Task: estimate the hybrid DFT (HSE06) result for SnSi (P63mc).
Answer: cell volume per atom 27.1 Å^3/atom

Task: estimate the DFT (r2SCAN) result for tetragonal KAu4Ga6 (I4/mmm).
Answer: cell volume per atom 20.4 Å^3/atom